[HSE06+D3] C2N2 [#61], +2% biaxial strain in the (001) plane: atomic volume = 17.9 Å3/atom
[r2SCAN] Y7In2Se3 [#12], -1.5% biaxial strain in the (001) plane: atomic volume = 26.8 Å3/atom